First-principles data

At the transition-state theory on r2SCAN+rVV10 (no better than guessing on published processes) level, the initial uptake of tetrakis(dimethylamido)hafnium after the inhibitor aniline (100 Pa; a layer with a one-molecule gap in each cell wherever it stays) on bare W(110) against amorphous Si3N4 having 4.3 NH2 and 4.3 NH sites per nm² (precursor at 10 Pa) (remark: this method missed its lab check on sticking probabilities; first steps on ideal surfaces, not a film's selectivity; one patch of a glass that a learned potential made; the slab has a lower form; this approach missed its lab check on selectivity; uptake on W(110) may be too high) shows a log10 of the relative uptake rate on W(110) versus Si3N4 at 150 °C of 0.8, a log10 of the relative uptake rate on W(110) versus Si3N4 at 250 °C of 2.3 and a log10 of the relative uptake rate on W(110) versus Si3N4 at 350 °C of 3.5.